Simulation summary

Crystal & Space group & Case & Method & Remark & A$_{iso}$(¹³C) [MHz] & Dipolar ¹³C hyperfine coupling constant T (A∥ = a$_{iso}$ + 2T) [MHz] \\
\hline
4H-silicon carbide & P6$_{3}$mc & complex of the carbon self-interstitial and gallium on the silicon site, 4H polytype, charge 0, spin 1/2, on the quasi-cubic site of Si, about Cs symmetry, nucleus: C with 3 Si at 1.85 to 1.86 Å and 1 Ga at 1.96 Å, 2.86 Å from the atom with the most spin, mean of 2 alike & r2SCAN on HSE06 geometries & in a test radical the isotropic part was over 25% off the all-electron value & 9.03 & 1.21 \\